Calculated properties

| crystal | space group | system | theory | density of states N(E) averaged over approximately EF ± 0.2 eV [states/eV per atom] | maximum atom-resolved spin moment [Bohr magnetons] | magnitude of the largest atomic orbital magnetic moment [Bohr magnetons] |
|---|---|---|---|---|---|---|
| TaCo5Al4 | P4/mmm | (101) surface, 8.2 Å film | PBEsol+SOC | 0.887 | 1.452 | 0.110 |